Relaxed structures from a DFT study of interstitial O near the interface of HfO2/SiO2 on Si(110)

They can include metastable forms and reference structures, such as a clean host or a free molecule. Learned potentials proposed many of the starting structures, and made any amorphous part.

A periodic cell (H8Hf68O261Si244, charge -1, net moment 1 μB), relaxed in HSE06:
581
Lattice="10.8885 11.549 0 -10.8885 11.549 0 -0.6497 0.8591 35.8661" pbc="T T T"
Si 2.397 5.854 0.197
Si -8.338 9.87 0.249
Si 2.553 9.859 0.246
Si 2.397 17.413 0.188
Si -2.874 6.004 0.318
Si 1.177 7.91 0.336
Si -4.179 7.982 0.273
Si 6.709 7.986 0.273
Si -3.003 10.057 0.331
Si -2.861 17.569 0.296
Si 1.173 19.47 0.319
Si 7.897 10.048 0.351
Si -4.115 15.537 0.367
Si 6.76 15.519 0.383
Si 6.496 11.941 0.538
Si -4.404 11.963 0.49
Si -2.78 13.613 0.513
Si 8.106 13.606 0.537
Si -8.291 13.702 0.467
Si 2.585 13.691 0.482
Si 1.105 3.945 0.565
Si -9.643 11.786 0.568
Si 1.24 11.772 0.567
Si 1.109 15.498 0.554
Si 3.928 5.968 2.097
Si 3.922 17.52 2.095
Si -5.586 7.915 2.193
Si 5.304 7.914 2.193
Si -7.001 9.808 2.226
Si 3.884 9.802 2.23
Si -1.552 5.988 2.3
Si -0.172 7.928 2.294
Si -1.568 9.866 2.265
Si -5.531 15.626 2.286
Si 5.344 15.623 2.294
Si -1.548 17.541 2.286
Si -0.164 19.478 2.287
Si -1.557 21.413 2.275
Si -1.448 2.102 2.436
Si -5.708 11.767 2.382
Si 5.175 11.759 2.412
Si -6.955 13.738 2.381
Si -1.45 13.652 2.42
Si 3.927 13.731 2.392
Si -0.113 0.179 2.46
Si -0.198 4.062 2.467
Si -0.12 11.724 2.456
Si -0.197 15.613 2.455
Si 2.588 5.994 4.121
Si 2.587 17.543 4.12
Si -2.886 6.003 4.225
Si -4.274 7.901 4.168
Si 1.184 7.899 4.216
Si 6.617 7.9 4.167
Si -8.319 9.802 4.201
Si -2.898 9.817 4.208
Si 2.564 9.8 4.203
Si 7.994 9.816 4.213
Si -4.252 11.742 4.229
Si 6.637 11.739 4.248
Si -4.226 15.628 4.234
Si 6.658 15.626 4.239
Si -2.881 17.553 4.215
Si 1.189 19.45 4.211
Si 1.207 4.096 4.318
Si -9.639 11.741 4.314
Si 1.242 11.738 4.312
Si -8.346 13.714 4.269
Si -2.905 13.673 4.257
Si 2.535 13.711 4.276
Si 7.981 13.672 4.267
Si 1.204 15.644 4.312
Si -1.532 5.992 6.148
Si 3.912 5.984 6.096
Si -5.612 7.896 6.1
Si 5.278 7.896 6.098
Si -6.954 9.819 6.128
Si -1.535 9.815 6.142
Si 3.932 9.817 6.129
Si -5.61 11.754 6.138
Si -5.604 15.617 6.136
Si 5.281 15.615 6.14
Si -1.53 17.543 6.141
Si 3.911 17.532 6.096
Si -0.15 19.449 6.149
Si -1.531 21.364 6.144
Si -1.525 2.133 6.183
Si -0.169 4.072 6.226
Si -0.153 7.898 6.153
Si -0.173 11.745 6.163
Si 10.718 11.747 6.164
Si 5.276 11.752 6.151
Si -6.955 13.691 6.155
Si -1.525 13.682 6.177
Si 3.93 13.689 6.16
Si -0.17 15.621 6.221
Si -2.905 5.986 8.046
Si -4.283 7.893 8.03
Si 6.606 7.893 8.028
Si -9.664 11.748 8.029
Si 1.223 11.747 8.029
Si -2.903 17.537 8.041
Si 1.207 4.054 8.142
Si 2.575 5.969 8.065
Si 1.226 7.907 8.06
Si -8.307 9.828 8.063
Si -2.918 9.812 8.059
Si 2.58 9.827 8.064
Si 7.971 9.812 8.061
Si -4.26 11.756 8.058
Si 6.628 11.756 8.066
Si -8.317 13.685 8.071
Si -2.893 13.683 8.102
Si 2.569 13.684 8.074
Si 7.996 13.683 8.108
Si -4.254 15.605 8.061
Si 1.206 15.603 8.139
Si 6.633 15.604 8.064
Si 2.575 17.518 8.065
Si 1.227 19.457 8.058
Si -1.477 5.999 9.904
Si -5.647 7.888 9.949
Si 5.242 7.889 9.946
Si -0.196 11.731 9.864
Si -1.476 17.549 9.9
Si -0.194 23.28 9.864
Si -1.488 2.125 10.014
Si 3.91 5.934 10.029
Si -0.143 7.92 9.963
Si -6.983 9.829 10.027
Si -1.541 9.819 9.969
Si 3.905 9.828 10.027
Si -5.626 11.755 9.97
Si 5.262 11.755 9.976
Si -6.999 13.689 10.018
Si -1.489 13.674 10.01
Si 3.887 13.688 10.022
Si -5.586 15.58 10.001
Si 5.301 15.579 10.003
Si 3.91 17.483 10.029
Si -0.141 19.47 9.962
Si -1.54 21.368 9.968
Si -0.165 4.074 10.07
Si -0.166 15.622 10.066
Si -9.771 11.733 11.747
Si 1.115 11.732 11.748
Si -2.806 6 11.79
Si -4.19 7.88 11.772
Si 6.699 7.88 11.768
Si -4.226 11.769 11.844
Si 6.663 11.769 11.848
Si -8.525 13.718 11.844
Si 2.361 13.717 11.847
Si -4.038 15.574 11.796
Si 6.85 15.573 11.796
Si -2.806 17.549 11.786
Si 1.238 7.865 11.869
Si -2.86 9.825 11.929
Si 8.028 9.826 11.927
Si 1.238 19.416 11.87
Si 2.54 5.939 11.983
Si -8.375 9.843 11.961
Si 2.511 9.843 11.96
Si -2.789 13.607 11.971
Si 8.099 13.607 11.973
Si 2.538 17.488 11.982
Si 1.024 4.069 12.123
Si 1.023 15.618 12.119
Si -5.52 15.65 13.52
Si 5.368 15.651 13.519
Si -5.743 11.982 13.595
Si 5.145 11.981 13.597
Si -7.055 13.893 13.587
Si 3.833 13.893 13.59
Si -5.51 8.005 13.669
Si 5.378 8.008 13.663
Si -6.797 9.919 13.734
Si 4.089 9.919 13.729
Si -0.142 11.711 13.693
Si -0.141 23.263 13.691
Si -1.615 5.99 13.792
Si 4.069 6.005 13.793
Si -0.085 7.776 13.773
Si -1.405 9.683 13.83
Si -1.617 17.541 13.789
Si 4.067 17.554 13.791
Si -0.087 19.328 13.773
Si -1.404 21.237 13.826
Si -1.68 1.895 14.103
Si -0.457 3.985 14.14
Si -1.677 13.444 14.1
Si -0.456 15.536 14.134
O -9.669 11.869 14.66
O 1.22 11.867 14.661
H -5.022 12.233 14.844
H 5.861 12.226 14.85
H -2.604 6.201 14.885
O 6.352 8.345 14.937
H -2.607 17.751 14.88
O -4.54 8.33 14.95
O -7.6 14.334 15.111
O 3.291 14.334 15.114
O 0.823 7.785 15.174
O -5.261 15.504 15.186
O 5.629 15.507 15.184
O 0.817 19.336 15.176
O 3.509 5.475 15.281
O -2.144 9.318 15.263
O 3.508 17.024 15.279
O -2.145 20.883 15.26
O -7.042 9.696 15.356
O 3.85 9.692 15.353
O -2.648 13.021 15.389
O 8.238 13.022 15.391
O 0.229 4.219 15.646
O 0.236 15.773 15.636
Si -6.783 15.58 15.837
Si 4.108 15.582 15.837
Si -3.619 9.222 15.926
Si 7.269 9.23 15.923
O -4.035 10.786 16.088
O 6.85 10.791 16.104
Si -9.646 11.527 16.227
Si 1.249 11.524 16.228
O 0.429 10.137 16.347
O 0.423 21.69 16.346
Si 0.914 8.609 16.551
Si -3.269 12.125 16.618
Si 7.619 12.133 16.627
Si 0.907 20.161 16.553
Si -7.459 9.896 16.883
Si 3.437 9.892 16.88
O -8.202 11.337 16.909
O 2.694 11.333 16.906
O -10.39 12.68 17.012
O 0.507 12.674 17.016
Si -0.15 4.485 17.186
O 2.409 8.663 17.165
Si -0.143 16.039 17.176
O 2.401 20.216 17.168
O -1.504 5.367 17.343
O -3.709 8.493 17.344
O 7.183 8.479 17.329
O -1.501 16.915 17.334
O -6.849 15.46 17.422
O 4.047 15.466 17.422
O -4.357 12.95 17.512
O 6.538 12.965 17.524
O -2.098 11.645 17.627
O 8.793 11.654 17.632
O -0.059 8.026 17.669
O -0.069 19.58 17.67
O -0.48 3.148 18.02
O 1.037 5.244 17.981
O -0.471 14.699 18.007
O 1.04 16.799 17.973
O -6.381 9.908 18.085
O 4.515 9.903 18.083
Si 0.47 1.915 18.399
Si 0.482 13.472 18.395
O -3.842 5.893 18.63
O -3.845 17.429 18.603
Si -2.255 5.754 18.699
Si -2.26 17.289 18.689
O -8.963 13.85 19.001
O 1.935 13.863 18.999
O -1.906 7.328 19.144
Si -4.376 13.342 19.093
Si 6.518 13.354 19.108
O -1.912 18.863 19.144
Hf -4.035 7.94 19.182
Si -0.409 8.001 19.224
Hf -4.034 19.476 19.166
Si -0.419 19.543 19.225
O -3.595 14.712 19.314
O 7.308 14.72 19.334
Hf -7.248 15.249 19.342
Hf 3.66 15.262 19.346
Hf -1.762 11.134 19.489
Hf 9.105 11.125 19.493
O -0.11 1.002 19.637
Si 1.235 5.531 19.586
Si -6.662 9.483 19.648
Si 4.228 9.479 19.645
O -0.106 12.565 19.634
Si 1.237 17.08 19.579
O -6.113 7.91 19.662
O 4.78 7.906 19.662
O -5.883 13.589 19.733
O 5.014 13.609 19.745
O 2.82 5.553 19.81
O 7.705 9.629 19.84
O 2.82 17.106 19.809
O -3.16 9.624 19.87
O 0.585 6.978 19.968
O -0.505 9.44 19.954
O -3.619 12.162 19.955
O 7.262 12.165 19.968
O 0.583 18.524 19.964
O -0.525 20.978 19.96
O -1.901 4.992 20.08
O -8.149 9.8 20.131
O 2.737 9.786 20.121
O -1.907 16.52 20.068
O 0.559 4.363 20.462
O 0.559 15.911 20.454
O -5.88 16.316 20.497
O 5.019 16.35 20.486
Hf -3.898 4.556 20.719
O -5.636 10.132 20.707
O 5.235 10.136 20.717
Hf -3.902 16.083 20.712
O -4.182 6.729 21.006
O -4.177 18.245 20.974
Hf -9.29 12.987 21.074
Hf 1.612 13.02 21.07
O -7.897 14.475 21.123
O 3.008 14.501 21.126
Hf 4.495 6.636 21.413
Hf 4.497 18.199 21.425
O -1.85 11.29 21.522
O 9.024 11.283 21.53
Hf -3.965 10.763 21.595
Hf 6.905 10.761 21.607
O -7.723 12.011 21.787
O 3.175 12.031 21.759
Hf -0.794 4.679 21.92
Hf -0.795 16.209 21.915
O 3.109 7.969 22.034
O -10.18 11.17 21.989
O 0.726 11.203 21.983
Hf -6.296 13.627 21.962
Hf 4.591 13.644 21.996
O -4.5 14.592 22.046
O 3.086 19.513 22.014
O -1.343 7.456 22.093
Hf -8.41 9.983 22.146
Hf 2.5 10.004 22.133
O 6.383 14.62 22.05
O -1.323 18.97 22.09
Hf -0.886 9.44 22.231
Hf -0.903 20.969 22.232
O -2.817 5.037 22.515
O -2.816 16.561 22.505
O -3.104 20.713 22.509
O -3.094 9.215 22.588
O -5.23 11.994 22.625
O 5.658 12.006 22.635
O -1.426 2.903 22.7
O -1.431 14.429 22.694
O 1.004 2.115 22.831
O 3.402 5.577 22.795
Hf -3.15 7.132 22.815
O 1.031 13.704 22.832
O 3.411 17.126 22.788
Hf -3.145 18.651 22.784
O 0.96 8.786 22.94
O 0.537 5.57 22.955
O 0.535 17.077 22.971
O 0.943 20.318 22.951
O -5.279 7.412 23.091
O 5.621 7.358 23.054
Hf -0.734 12.433 23.252
Hf 10.104 12.412 23.258
Hf 1.783 18.513 23.445
Hf 1.793 6.986 23.464
O 3.819 10.049 23.714
O -7.124 14.397 23.708
O 3.754 14.449 23.718
Hf 7.575 14.484 23.746
O -7.108 10.017 23.759
Hf -3.312 14.454 23.754
O -1.092 10.495 23.884
O -2.642 12.528 23.892
O 8.227 12.576 23.882
O -1.167 22.011 23.891
O -4.902 16.2 24.429
O 5.981 16.244 24.437
Hf -6.867 16.334 24.502
Hf 4.015 16.393 24.537
Hf -6.007 8.492 24.624
Hf 4.907 8.511 24.554
O -4.607 10.127 24.637
O 6.346 10.112 24.567
Hf -5.921 11.677 24.584
Hf 5.023 11.666 24.626
Hf -9 13.801 24.737
O -2.539 18.289 24.732
O -2.557 6.731 24.753
O 3.34 7.144 24.847
O -4.827 13.408 24.812
O 6.042 13.438 24.793
Hf 1.936 13.837 24.751
O 3.341 18.656 24.818
O -10.712 12.662 25.03
O 0.23 12.68 25.013
O 2.055 4.235 25.2
O -7.76 12.316 25.275
O 3.178 12.322 25.274
O 2.099 15.82 25.278
O 0.7 18.333 25.339
O 0.65 6.754 25.355
Hf -2.603 10.547 25.418
Hf 8.27 10.451 25.513
O -2.938 3.526 25.648
O -2.929 15.071 25.633
O -5.032 18.608 25.92
Hf -3.74 5.445 26.011
O -5.023 7.092 25.992
O -1.205 9.203 25.979
Hf -3.746 17.012 26.003
Hf -1.098 7.331 26.141
Hf -1.069 18.865 26.103
O -1.117 20.754 26.055
O 4.518 9.242 26.451
O -1.95 12.015 26.477
O 8.875 11.975 26.522
O 3.857 5.345 26.585
O -6.383 9.23 26.591
O -5.646 11.815 26.641
O 5.349 11.808 26.681
O 3.895 16.969 26.655
Hf 1.713 5.575 26.759
Hf -4.44 13.891 26.757
Hf 6.445 13.892 26.751
Hf 1.757 17.233 26.816
O -9.294 13.604 26.897
O 1.619 13.589 26.891
O 7.302 9.69 27.073
O -3.525 9.887 27.094
Hf -10.992 12.046 27.083
Hf -0.061 12.055 27.068
O 4.411 14.12 27.197
O -2.312 6.119 27.329
Hf 4.31 7.34 27.272
O -6.461 14.121 27.278
O -2.283 17.683 27.302
O -9.158 10.838 27.389
O 1.762 10.826 27.4
Hf -7.635 12.373 27.431
Hf 3.28 12.354 27.424
O -4.633 15.813 27.384
O 6.215 15.841 27.389
Hf -6.419 7.334 27.463
O 2.304 7.46 27.507
O 0.122 4.658 27.599
O 0.159 16.202 27.568
O 2.466 19.1 27.598
Hf -5.187 10.216 27.913
O -0.069 18.92 27.945
O -0.214 7.466 28.029
Hf 5.68 10.122 28.016
Hf 1.141 9.017 28.297
Hf 1.127 20.586 28.265
Hf 4.408 15.733 28.434
Hf -6.44 15.823 28.43
O -0.408 1.742 28.508
O 2.476 4.533 28.465
O -0.464 10.446 28.51
O -4 13.156 28.503
O -0.388 13.291 28.503
O 2.47 16.122 28.48
O -0.482 21.964 28.54
O 6.853 13.334 28.56
Hf 1.045 3.037 28.743
Hf 1.057 14.599 28.703
O 4.589 8.573 28.836
O -5.831 17.716 28.825
O -5.548 8.512 28.936
Hf -1.125 5.702 29.001
O -6.59 11.449 29.019
O 4.299 11.487 29.009
Hf -1.095 17.226 28.968
O 4.909 17.617 29.04
O -8.283 13.35 29.296
O 2.664 13.417 29.274
O 8.134 11.425 29.608
O -2.771 11.322 29.726
O -2.604 16.189 29.72
O -2.648 4.672 29.771
O 6.245 9.37 29.876
Si -1.311 10.666 29.883
Si -1.394 22.177 29.878
Si -3.538 12.721 29.976
Si 7.348 12.776 29.977
O 1.777 8.901 30.091
O 0.208 15.892 30.136
O 1.757 20.505 30.07
O 0.194 4.361 30.152
O -6.188 14.848 30.292
O 4.692 14.874 30.343
O -1.595 9.218 30.444
O -1.854 20.745 30.367
Hf 5.406 7.426 30.469
Hf -5.521 7.245 30.636
Hf -6.759 12.718 30.586
Hf 4.14 12.698 30.597
O -1.064 18.357 30.589
O -1.163 6.759 30.675
O -2.559 13.787 30.661
O 8.364 13.796 30.687
O -0.381 11.518 30.888
O -4.837 12.46 30.891
O 6.064 12.51 30.913
O -0.459 22.963 30.941
O -3.662 7.62 31.019
Si -2.715 3.792 31.113
Si -2.723 15.344 31.08
O -3.613 18.808 31.093
Si -2.097 7.928 31.238
Si -2.132 19.398 31.198
O -6.885 8.419 31.388
O 4.011 8.347 31.512
Si 2.428 8.464 31.529
O -6.073 17.224 31.47
Si 2.412 20.067 31.497
O 0.397 2.318 31.62
Si 0.047 3.908 31.718
O 0.44 13.899 31.687
Si 0.055 15.477 31.71
Si 5.197 15.628 31.735
Si -5.701 15.704 31.652
O 4.843 17.176 31.724
O 1.766 7.044 31.949
O -4.111 15.52 31.873
O 6.792 15.491 31.925
O 1.808 18.634 31.945
O -1.491 4.128 32.146
O 3.321 11.789 32.138
Si -11.105 12.444 32.142
O -1.494 15.68 32.112
O -7.557 11.836 32.153
Si -0.18 12.47 32.157
O 1.977 9.534 32.649
O -8.875 9.571 32.641
O 1.104 4.647 32.689
O 1.112 16.242 32.663
O -1.879 19.854 32.74
O -1.931 8.296 32.805
O 4.43 14.694 32.843
O -6.472 14.804 32.802
O -1.58 12.655 32.941
O 9.296 12.665 32.956
Si 2.305 11.031 33.137
Si -8.58 11.074 33.141
O -9.993 11.846 33.136
Si 1.286 6.185 33.205
O 0.901 11.826 33.152
Si 1.302 17.769 33.194
O -0.178 6.602 33.72
O -0.16 18.18 33.713
Si -1.311 7.656 34.12
Si -1.304 19.236 34.084
Si -6.526 14.691 34.422
O 2.272 6.397 34.499
Si -1.922 12.706 34.507
Si 8.963 12.709 34.522
Si 4.358 14.634 34.465
O 2.287 17.969 34.491
O -8.125 10.949 34.709
O 2.767 10.918 34.707
O -2.459 6.866 34.937
H 5.16 8.811 34.949
O -2.72 11.344 34.899
O 8.172 11.345 34.917
O 8.145 14.05 34.945
O -2.734 14.051 34.925
O -8.061 14.666 34.935
O -2.457 18.457 34.906
H -5.731 8.795 34.951
O -0.636 8.821 35.023
O -5.839 13.314 34.966
O 5.038 13.266 35.022
O 2.818 14.638 34.951
O -5.769 16.022 34.973
O 5.116 15.978 34.985
O -0.631 20.397 34.998
O -0.518 1.26 35.266
H -0.494 4.625 35.3
O -0.52 12.8 35.262
H -0.488 16.176 35.287
